We ran r2SCAN meta-GGA on BaO<sub>9</sub>Si<sub>4</sub> (C2) (on the lattice of PbSi4O9) and found that its mean nearest-neighbour distance is 1.701 Å and its mean bond length between the Ba site and its 7 nearest neighbours is 2.659 Å.